First-principles data

With WC, we obtain for Ge3Bi6SbAs2 (C2/m, no. 12) (fixed Sn3Bi6SbAs2 cell) an electronic density of states near the Fermi level (within about 0.4 eV) of 0.583 states/eV per atom.
Calculations on Fe2MnNi (Fm-3m, no. 225) with SevenNet-l3i5 (machine-learned potential) yield a volume of 11.2 Å3/atom.
With PBEsol, we obtain for Ta4FeP (P4/mcc, no. 124) ((001)-plane biaxial strain: +2.4%, cell clamped out of plane) an electronic density of states near the Fermi level (within about 0.4 eV) of 0.879 states/eV per atom, an E_strain of 28.71 meV/atom and an average in-plane stress (tensile positive) of 11.92 GPa.
Calculations on Sc9In2GaN3 (P-3m1, no. 164) with PBEsol yield a volume of 17.0 Å3/atom.
With TASK, we obtain for TcPdO4 (P2_1/c, no. 14) (ε_biax = +3% in the (001) plane) an electronic density of states near the Fermi level (within about 0.4 eV) of 0.515 states/eV per atom.
Calculations on thortveitite (Sc2Si2O7) (C2/m, no. 12) (5 GPa) with r²SCAN yield an electron effective mass m* of 1.90 m0.
With HSE06, we obtain for Y4Ir7Ge6 (Im-3m, no. 229) a volume of 17.0 Å3/atom.
Calculations on Ni3GaC (Pm-3m) with r²SCAN yield a compression modulus of 216 GPa.